First-principles data

According to r²SCAN+rVV10//rev-vdW-DF2, the reaction Ti(CH3NCH2)* → Ti* + CH3NCH2* on Si-terminated TiSi(210) (axes b < c < a) (remark: this method puts whole depositions too far uphill) has a reaction energy with each species adsorbed separately of 0.71 eV. According to HSE, a molybdenum interstitial in monoclinic hafnium oxide (P2₁/c) (using elemental reference phases for the atomic chemical potentials) (remark: a lower state may be missing; a hybrid suits this metal reservoir poorly; not checked against measurements) has a defect formation energy of the +1 charge state for E_F at the valence band edge of 1.91 eV and a defect formation energy of the 0 charge state for E_F at the valence band edge of 6.31 eV. According to CCSD(T)//PBE0-D3(BJ), the gas-phase reaction CH3CH2CH2CH2CH3 → CH3CH2CH2CHCH2 + H2 (remark: not checked against measurements) has a reaction enthalpy Δ_rH at T = 298 K of 127.0 kJ/mol. At the harmonic transition-state theory on rev-vdW-DF2 level, the reaction RuCp2* + H* → Ru(Cp)* + CpH* on Ru/Si-terminated CsCl-type RuSi(110) (remark: this method missed its lab check on barriers; the path may rise further; only an estimate, as no saddle converged) shows a lg(k_f/s⁻¹) at 200 °C, site-normalised, unit coverages of 10.8, a lg(k_f/s⁻¹) at 300 °C, site-normalised, unit coverages of 11.0, a lg(k_f/s⁻¹) at 400 °C, site-normalised, unit coverages of 11.1 and a log10 k_b (s⁻¹ per site, unit coverages) at 300 °C of 2.5. According to r²SCAN+rVV10//rev-vdW-DF2, the reaction Ru(CH₂CHCHCH₂)* + O* → Ru(CH₂CHCHCH)* + OH* on the Ru(101̄5) surface (remark: the same calculation in rev-vdW-DF2 missed its lab check) has an activation energy E_a (reference: reactants adsorbed separately) of 2.03 eV. At the r²SCAN level, the metal with the most spin at an O vacancy (charge +1) in amorphous indium gallium zinc oxide with an atomic ratio of In:Ga:Zn = 5:1:3 (remark: not checked against measurements; a learned potential made the glass; this method's Ga and In couplings were 30 to 70% too small in two measured radicals; the isotropic part lacks core polarization; such forms are almost never the stable ones; some sites may ionize in a larger cell; some sites aren't minima in HSE06) shows an isotropic ⁶⁹Ga hyperfine coupling (mean over 4 sites where that is Ga) of 983 MHz, an isotropic ⁶⁹Ga hyperfine coupling (lowest of 4 sites where that is Ga) of 578 MHz, an isotropic ⁶⁹Ga hyperfine coupling (highest of 4 sites where that is Ga) of 1294 MHz and a scatter (1σ) of the isotropic ⁶⁹Ga hyperfine coupling (over 4 sites where that is Ga) of 315 MHz. According to rev-vdW-DF2, an ordered monolayer of the phosphonic acid C6H7O3P (R-PO(OH)2 → RPO3* + H2, R = phenyl) on adsorbate-free Mo(110) surface (Γ = 4.09 molecules nm⁻², 2/cell) has a mean number of adsorbate–substrate bonds of 4 per molecule and an average length of the bonds between the molecule's oxygen and surface molybdenum of 2.17 Å. At the r²SCAN level, an O atom (bonded to 3 Ga; 3.17 Å from the defect) at an O vacancy (charge +2; the missing O was bonded to 2 In and 1 Ga; nearest metals Ga at 1.9 Å, In at 2.4 Å, In at 2.6 Å, Ga at 3.5 Å and Ga at 3.5 Å) in InGaZnO₄ quenched into the amorphous state at 270 K ps⁻¹ (remark: not checked against measurements; a learned potential made the glass; without the cell's charged background, about 0.2 eV higher per unit of positive charge; with the core hole its sign may differ) shows an O 1s binding energy shift in the initial-state approximation, relative to the O mean in the pristine film of 0.88 eV and an initial-state O 1s core-level binding energy shift relative to the same atom in the defect-free structure of -0.03 eV. At the r²SCAN level, an In atom (bonded to 4 O; 3.40 Å from the defect) at an O vacancy holding one H (charge +1; as H on metal; the missing O was bonded to 4 Zn; nearest metals Zn at 1.9 Å, Zn at 2.1 Å, Zn at 2.4 Å, Zn at 2.8 Å and Zn at 2.9 Å) in amorphous In-Ga-Zn oxide (In:Ga:Zn = 1:1:4) (remark: such values missed their lab check, which had only other elements; a learned potential made the glass) shows a ¹¹⁵In C_Q of -141 MHz and an electric-field-gradient (EFG) asymmetry η of 0.64. According to r²SCAN+rVV10, the removal of one surface atom as SiCl4(g) on H-passivated Si(111) slab, one H per top Si atom, with 3.5 HCl per square nanometre adsorbed on it (surface area of 1.15 nm² per cell) (remark: not checked against measurements; a rebuilt layer, which a real surface needn't reach; an upper bound) has an energy cost of removal at the easiest site found, with any ligands abstracted from the surface of 2.68 eV. According to transition-state theory on rev-vdW-DF2//r²SCAN+rVV10, the reaction HfCl4 → HfCl3* + Cl* at a full inhibitor layer of HCOOH (bound by HCOOH → CHO2* + ½ H2; 7.4 per nm²), less one molecule per cell, on W(110) (clean surface) (A = 1.48 nm², P = 10 Pa) (remark: not checked against measurements; with estimated vibrations) has an Arrhenius activation energy E_a with the adsorbed state as initial state, T = 250 °C of 1.08 eV, a log10 of the rate constant from the adsorbed state in s⁻¹ at 250 °C of 2.7, a decadic logarithm of the reverse reaction rate constant, k in s⁻¹, at 250 °C of 12.0 and a log10 of the site-normalized forward reaction rate in s⁻¹ at 250 °C, treating the reaction as irreversible of 2.5. At the r²SCAN+rVV10 level, Ga₀.₇₅Sc₀.₂₅N (wurtzite), Lu content 12.5% of cation sites (σ = 0, Ga₃₀Sc₁₂Lu₆N₄₈ SQS (one configuration), homogeneous P reversal, wurtzite → h-BN-like → inverted wurtzite) (remark: not checked against measurements) shows an activation barrier for ferroelectric switching of 180.2 meV per formula unit, a total energy change on polarization reversal with the dopant configuration frozen of 3.8 meV per formula unit and a half the switched polarization along c of 109.3 μC cm⁻².